Simulation summary

Sr:ZrO2 in the antipolar Pbca phase, 3.12 cation% Sr, with compensating V_O on 1.56% of O sites, coherent with the (001) plane of the polar phase at -2% biaxial strain, in its own most stable orientation, one SQS supercell (Zr31SrO63) by r2SCAN+rVV10 => average Bader charge of Sr 1.60 e, average Bader charge of Zr 2.68 e, average Bader charge of O -1.35 e